DFT results

InSc (P4/mmm, #123) by DFT-r2SCAN -> electric field gradient V_zz at Sc 1.19 ×10²¹ V/m², Sc-site field-gradient asymmetry parameter 0.00, magnitude of the Sc quadrupole coupling constant 6.32 MHz, highest nuclear quadrupole resonance frequency of scandium 1.35 MHz, electric field gradient V_zz at In -13.5 ×10²¹ V/m², In-site field-gradient asymmetry parameter 0.00